Simulation summary

DFT (PBEsol) run on Zr2Ni3CuGa2 (P3m1), (11-20) surface, 10.2 Å film finished: work function = 4.40 eV
DFT (PBEsol) run on GaAlBAs3 (Imm2), (100) surface, 11.3 Å film (remark: doubtful) finished: work function = 4.77 eV
r2SCAN+SOC run on Ti2Pt(100) slab (I4/mmm, #139), slab thickness = 11.0 Å finished: work function = 3.75 eV
TM run on chromium dinitride (CrN2) (P-6m2, #187), (11-20) slab, slab thickness = 9.4 Å (remark: doubtful) finished: work function = 3.34 eV
HISS run on Sc3Pt2Ga3, (10-10)-oriented film, ≈12-Å-thick layer with the outermost Pt substituted by Ni, indices in the ordered crystal's lattice basis finished: work function = 3.46 eV
DFT-LDA run on Hf3RuPd2, (110)-oriented film, t ≈ 9 Å, outermost Pd atoms replaced with Pt finished: work function = 3.97 eV
HSE06 hybrid DFT run on Cs2TcF6(11-20) slab (P-3m1, #164), slab thickness = 12.4 Å finished: work function = 4.53 eV
HISS+SOC run on LaIrNi2(11-20) slab (R3m, #160), slab thickness = 4.2 Å finished: work function = 4.03 eV
TASK run on MgLaCu2(10-10) slab (P63/mmc, #194), slab thickness = 11.9 Å finished: work function = 2.39 eV
BEEF-vdW run on Ag4ZnIn2 (C2/m), (100) surface, 17.4 Å film finished: work function = 4.17 eV
HSE06 hybrid DFT run on Y6CoCu5(001) slab (Immm, #71), slab thickness = 21.6 Å finished: work function = 3.19 eV
r2SCAN meta-GGA run on BaRhPdSb2(100) slab (P4/nmm, #129), slab thickness = 4.7 Å finished: work function = 3.34 eV
HSE06 hybrid DFT run on Cr8Ru5, (10-11) film, about 8 Å thick, with Mo for the outermost Cr finished: work function = 4.35 eV
DFT (PBEsol) run on Sc2Rh6B(111) slab (Fm-3m, #225), slab thickness = 13.7 Å finished: work function = 4.73 eV
DFT (PBEsol) run on NbMoCo4 (P-3m1), (10-10) surface, 8.1 Å film finished: work function = 4.37 eV
HISS run on NiYb, (010)-oriented film, t ≈ 10 Å, outermost Ni atoms replaced with Ag (remark: doubtful: this k-mesh is coarse for a metal) finished: work function = 3.25 eV